Simulation summary

According to HSE06@PBE, hexagonal ordered W0.75Mo0.25Se2 (P-6m2, hexagonal) (+3% uniaxial strain along [11-20], other dimensions held) (remark: doubtful: the k-points may have missed a band edge, or a crossing of bands) has a theoretical electronic band gap of 1.33 eV.

According to DFT-LDA, Li2AgSn (Fm-3m) has a compression modulus of 55 GPa.

According to r2SCAN meta-GGA, In3Cu5O4 (P2) has an a-axis lattice constant of 4.522 Å, a unit-cell parameter b of 7.268 Å, a lattice parameter c of 6.077 Å, a volumetric mass density of 6.100 g/cc, a mean distance to the closest neighbouring atom of 1.954 Å and an interaxial angle β in the conventional cell of 98.18 degrees.

At the DFT (PBEsol) level, monoclinic VNbO4 (P21, monoclinic) (+3% uniaxial strain along [100]) shows a volume of 10.9 Å³ per atom.

At the PET-OMAD-S (machine-learned potential) level, tetragonal YSc4N5 (I4/m, tetragonal) shows a volume of 11.8 Å³ per atom.

According to DFT (PBEsol), a sheet of ZrSe2 (remark: without LO-TO splitting) has a maximum zone-center phonon frequency (no LO-TO splitting) of 257 cm^-1.

At the RPBE level, orthorhombic HfGeSi2O8 (Cmm2, orthorhombic) shows a theoretical smallest direct gap of 2.292 eV.

At the revPBE+D3(BJ) level, Sr5Bi3 (P63/mcm) (remark: doubtful: it includes the strain energy of another functional's geometry) shows an enthalpy of formation of -0.91 eV per atom.